First-principles data

| Crystal | Symmetry | Case | Method | Result |
|---|---|---|---|---|
| InGaO3 | P61 | -1% uniaxial strain along [0001] | HSE06 | average transverse strain 0.397 % |
| Zn7PbSe7Te | P3m1 | - | PBEsol | calculated lowest direct band-gap energy E<sub>dir</sub> 0.675 eV |